Simulation summary

DD-PBE0 on HSE06 geometries predicts that the point defect Zr_C in diamond (C) (charge +1, spin 1/2, about Cs symmetry, nucleus: C with 4 C at 1.49 to 1.58 Å and 1 Zr at 2.54 Å, 1.49 Å from the atom with the most spin, mean of 2 alike) has a ¹³C Fermi contact term a of -5.14 MHz, a dipolar part of the ¹³C hyperfine interaction, (A∥ − A_iso)/2 of 3.09 MHz and a Voronoi spin population of the atom of 0.017 electrons.
PBEsol on HSE06 geometries gives C on Si's site next to N on C's site in 4H-SiC [P63mc] (4H polytype, charge 0, spin 1/2, on the hexagonal site of C and the quasi-cubic site of Si, about Cs symmetry, nucleus: C with 1 C at 1.57 Å and 3 Si at 1.91 to 1.93 Å, 1.57 Å from the atom with the most spin) a ¹³C Fermi contact term a of -14.4 MHz, a dipolar part of the ¹³C hyperfine interaction, (A∥ − A_iso)/2 of 1.76 MHz and a Voronoi spin population of the atom of 0.025 electrons.